{"compound": "C₅H₁₆N₂O₁₀P₂", "space_group": "P1̄", "system": "at 2 GPa", "method": "LDA", "theoretical Eg^dir [eV]": 4.372}
{"compound": "SnCl₂F", "space_group": "I4/mmm", "system": "at 6 GPa", "method": "LDA", "theoretical energy gap [eV]": 0.7}
{"compound": "Pd₂Pt₁₃", "space_group": "P1̄", "method": "PBEsol", "electronic DOS in a window of about ±0.4 eV centered on the Fermi energy [states/eV per atom]": 1.526}
{"compound": "CaB₂O₄", "space_group": "Cccm", "method": "vdW-DF-cx", "remark": "doubtful", "reciprocal of the direction-averaged inverse hole effective mass [m₀]": 2.250}
{"compound": "C₅H₈Te₃", "space_group": "C2/c", "system": "at 4 GPa", "method": "r2SCAN+D3(BJ)", "cell volume per atom [Å^3/atom]": 12}
{"compound": "K₂PdHg₂Cl₈", "space_group": "C2/m", "system": "+3% biaxial strain parallel to (100)", "method": "r2SCAN", "strain energy per atom [meV/atom]": 2.939, "mean in-plane stress (negative in compression) [GPa]": 0.689}
{"compound": "TiZn₂Al₅", "space_group": "C2/m", "system": "-2% biaxial strain parallel to (010)", "method": "HSEsol", "theoretical energy gap [eV]": 0.0}
{"compound": "Pt2Pd5", "space_group": "C2/m", "method": "SevenNet-l3i5 (machine-learned potential)", "cell volume per atom [Å^3/atom]": 15}
{"compound": "SrBi₂O₆", "space_group": "P3̄1m", "method": "DD-RSH-CAM", "theoretical Eg^dir [eV]": 4.162}
{"compound": "Fe3Mo", "space_group": "Pm-3n", "method": "PBEsol", "electronic DOS in a window of about ±0.2 eV centered on the Fermi energy [states/eV per atom]": 0.606, "spin polarization near the Fermi level [%]": -48.85, "polycrystalline shear modulus in the Voigt-Reuss-Hill approximation [GPa]": 95.16, "Young's modulus (Voigt–Reuss–Hill average) [GPa]": 251.7, "elastic constant C11 [GPa]": 461.2, "elastic constant C12 [GPa]": 123.5}
{"compound": "CsInBiH", "space_group": "P3m1", "system": "+1% biaxial strain in the (0001) plane", "method": "HSE06", "out-of-plane strain ε⊥ for the (0001) orientation [%]": -0.847}
{"compound": "InGa₅P₂As₄", "space_group": "Pm", "system": "+2.4% biaxial strain parallel to (001)", "method": "MS-PBEl", "theoretical Eg^dir [eV]": 0.486}